Calculated properties

Ag2In2Se3Te (C2), Ga substituting for In, 1 in 8 by LDA (remark: doubtful: it includes the strain energy of another functional's geometry) => energy of substitution -0.06 eV
Ge2Sb4SeTe7 (Cm), Ti_Sb (site 1 of 4), 1 out of 12 by rVV10 => total spin moment per cell 1 μ_B, maximum site-projected spin moment 0.870 μ_B
MgSc2GeO6 (R3), neutral Mg_Sc (site 1 of 2), supercell size: 40 atoms by r2SCAN => total spin moment per cell 1 μ_B, maximum site-projected spin moment 0.133 μ_B
MgAg2Zn (Fm-3m), Li_Mg, 1 out of 8 by PBEsol (remark: doubtful) => energy of substitution -0.05 eV
Ga7N2P3As2 (P1), neutral N_i, supercell size: 28 atoms by PBEsol0 => calculated largest gap near E_F 1.134 eV, calculated highest occupied to lowest unoccupied eigenvalue gap 1.134 eV, total spin moment per cell 1 μ_B, maximum site-projected spin moment 0.160 μ_B
Ti5Ru6Al (Immm), neutral C_i, 24-atom supercell, referenced to the pure elements by MACE-MPA-0 (machine-learned potential) => E_form 1.75 eV
RbGaPH (P3m1), (11-20) slab, 5.9 Å slab by r2SCAN => surface formation energy 0.43 J m⁻²
Cd3In2O6 (R3m) by r2SCAN+D3(BJ) => formation enthalpy -1.46 eV atom⁻¹
Pd2AuBi4 (R-3m), (10-11) slab, 3.9 Å slab by HISS => electron work function 4.40 eV
Li11MgNi4Ag2 (Cm) by MACE-MPA-0 (machine-learned potential) => Voigt–Reuss–Hill shear modulus 12.45 GPa, Hill-averaged Young's modulus 33.75 GPa, largest normal-mode wavenumber at the simulation cell's Brillouin-zone center 416.0 1/cm, E_mix (ref. Mg6Ni2Ag and Li6Ni2Ag, both P-3m1) -3.290 meV/atom, Poisson's ratio (Voigt–Reuss–Hill average) 0.355, polycrystalline longitudinal elastic wave velocity v_l 3.950 km s⁻¹
HfSnS4 (C2/c) by rVV10 => lowest optical phonon frequency at Γ (imaginary shown as negative) 35.79 1/cm
V10Mo (C2/m), (001) slab, 16.8 Å slab by MACE-MPA-0 (machine-learned potential) => surface formation energy 3.04 J m⁻²